DFT results

Mn substituting for Cu at the coincidence interface of Al-terminated θ-CuAl2(001) with N-terminated WC-type TaN(0001), one solute atom per 1.08 nm², matched at 3:15 surface cells, rotated by 15°, TaN strained by 0.1% and -3.7% by DFT-r2SCAN (remark: not checked against measurements; an idealized interface, with no sites tried inside the TaN) => solute segregation energy to the energetically preferred site from a substitutional site in bulk CuAl2 (negative if bound) -0.42 eV